Calculated properties

At the PW6B95-D3(BJ)//ωB97X-D3(BJ) level, the ligand-exchange pathway from W(CH3)6 + Zn(C2H5)2 to W(C2H5)(CH3)5 + Zn(C2H5)(CH3) in the gas phase (remark: not checked against measurements) shows a H(TS) − ΣH(isolated starting reactants) at 298 K for step 2 of 2 on the singlet path of 1.3 kJ/mol.

According to r2SCAN-D4//ωB97X-D3(BJ), the gas-phase reaction MoH2Cp2 + Si(OCH3)(OSiH3)3 → MoH(OSi(OSiH3)3)Cp2 + CH4 (second reactant: a molecular model of a methoxy group; surface modeled: silica) (remark: not checked against measurements) has a H(TS) − ΣH(isolated starting reactants) at 298 K for step 1 of 2 on the singlet path of 242.2 kJ/mol.

At the PW6B95-D3(BJ)//ωB97X-D3(BJ) level, the gas-phase protolysis Ru(CH2CHCH2)2(cod) + HCl → Ru(CH2CHCH2)(cod)Cl + CH3CHCH2 (cod: 1,5-cyclooctadiene) (remark: the same calculation in ωB97M-V missed its lab check on activation energies) shows a H(TS) − ΣH(isolated starting reactants) at 298 K for step 2 of 2 on the singlet path of 59.9 kJ/mol.

According to r2SCAN-D4//ωB97X-D3(BJ), the gas-phase protolysis Ti(N(CH3)2)3Cp + HCOOH → Ti(N(CH3)2)2(HCOO)Cp + HN(CH3)2 (remark: the same calculation in ωB97M-V missed its lab check on activation energies; a lower saddle may exist) has a H(TS) − ΣH(isolated starting reactants) at 298 K for step 2 of 2 on the singlet path of -56.4 kJ/mol.

At the ωB97M-V//ωB97X-D3(BJ) level, the gas-phase proton-transfer reaction Ta(OH)3I2 + H2O → Ta(OH)4I + HI (remark: this method missed its lab check on activation energies) shows a H(TS) − ΣH(isolated starting reactants) at 298 K for step 2 of 2 on the singlet path of -22.0 kJ/mol.

According to PW6B95-D3(BJ)//ωB97X-D3(BJ), the gas-phase reaction RuCp2 + Si(OH)(OSiH3)3 → RuCp(OH) + Si(OSiH3)3(cyclo[CHCHCHCHCH]) (second reactant: a molecular model of a lone silanol; surface modeled: silica) (remark: not checked against measurements; another of the model's groups binds in the highest saddle, which may lie too low) has a H(TS) − ΣH(isolated starting reactants) at 298 K for step 1 of 2 on the singlet path of 211.7 kJ/mol.

According to ωB97M-V//ωB97X-D3(BJ), the ligand-exchange pathway from HfF4 + SiCl4 to HfClF3 + SiCl3F in the gas phase (remark: not checked against measurements; part of the path wasn't followed, so the barrier may be higher) has a relative enthalpy ΔH of the singlet TS at 298 K (separated reactants as zero) of 39.0 kJ/mol.

According to ωB97M-V//ωB97X-D3(BJ), the ligand-exchange pathway from Rh(CH2CHCH2)3 + TiCl4 to Rh(CH2CHCH2)2Cl + Ti(CH2CHCH2)Cl3 in the gas phase (remark: not checked against measurements; part of the path wasn't followed, so the barrier may be higher; a lower saddle may exist) has a H(TS) − ΣH(isolated starting reactants) at 298 K for step 1 of 2 on the singlet path of 52.4 kJ/mol.